Calculated properties

Task: estimate the r2SCAN result for Ti5Mn4 in No. 139 (remark: the magnetic order is undecided).
Answer: largest atomic moment 2.57 μB, magnetisation 0.00 T and size of the spin polarisation at Fermi level 0.00 %